First-principles data

When L12 TaIr3 (space group #221) (pressurized to 8 GPa) is calculated with rev-vdW-DF2, the computed electronic band gap is 0.00 eV.

When ScInGa2N4 (space group #166) (+2.4% biaxial strain parallel to (0001), zero out-of-plane strain) is calculated with DFT-HSE06 (remark: doubtful: the step to a band edge, which was taken from another method's bands, may not hold here), the computed electronic band gap is 2.40 eV.